compound & symmetry & method & remark & ΔH$_{mix}$ relative to HgTe (P63mc) and CdTe (P63mc) [meV/atom] \\
\hline
CdHg5Te6 & P31m & vdW-DF-cx & doubtful: it includes the strain energy of another functional's geometry & 2.006 \\